DFT results

* wurtzite AlN, magnesium-hafnium pair (Mg_Al–Hf_Al), charge -1, spin 1/2, about Cs symmetry, nucleus: N with 3 Al at 1.87 to 1.89 Å and 1 Hf at 2.12 Å, 2.12 Å from the atom with the most spin: PBEsol on HSE06 geometries quadrupole coupling eQVzz/h of ¹⁴N 0.55 MHz, net spin on the atom (in its Voronoi cell) 0.046 electrons
* cubic BN (F-43m), magnesium-on-boron substitution, charge 0, spin 1/2, about C3v symmetry, nucleus: N with 3 B at 1.53 Å and 1 Mg at 1.87 Å, with the most spin: r2SCAN on HSE06 geometries quadrupole coupling eQVzz/h of ¹⁴N -0.42 MHz, net spin on the atom (in its Voronoi cell) 0.307 electrons
* wurtzite GaN, rhenium-on-gallium substitution, charge +1, spin 1/2, about Cs symmetry, nucleus: N with 1 Re at 1.93 Å and 3 Ga at 1.98 to 2.00 Å, 1.93 Å from the atom with the most spin, mean of 2 alike: DD-PBE0 on HSE06 geometries (remark: the sign means little, as η is near 1) quadrupole coupling eQVzz/h of ¹⁴N 0.31 MHz